When Sc$_{3}$BO$_{6}$ in Cmc2$_{1}$, No. 36 is calculated with DFT-r2SCAN (remark: signs depend on the cell's orientation), the electrons' part of the Pockels coefficient (r23) is -0.35 pm/V, the electrons' part of the Pockels coefficient (r13) is -0.36 pm/V, the electrons' part of the Pockels coefficient (r42) is -0.34 pm/V, the electrons' part of the Pockels coefficient (r51) is -0.36 pm/V and the electrons' part of the Pockels coefficient (r33) is 0.59 pm/V. When electron transport in HoRbS$_{2}$ in R$\bar{3}$m, No. 166 is calculated with DFT-HSE06, the Seebeck coefficient at 300 K (doping 1e+18 per cm³) is -526 μV/K, the Seebeck coefficient at 300 K (doping 1e+19 per cm³) is -329 μV/K, the Seebeck coefficient at 300 K (doping 1e+20 per cm³) is -148 μV/K and the Seebeck coefficient at 300 K (doping 1e+21 per cm³) is -40 μV/K.